Calculated properties

ilmenite-type ZnTiO3 [R-3], +1.5% uniaxial strain along [0001] | HSE06 | calculated band gap 4.8 eV [lab value: unstrained ZnTiO3 (R-3): band gap 3.1 eV]
Mg2PbSiSb4 [I-4], +1.6% biaxial strain in the (001) plane | PBEsol (remark: doubtful: the gap is so narrow that the bands may be crossed or inverted) | calculated band gap 0.1 eV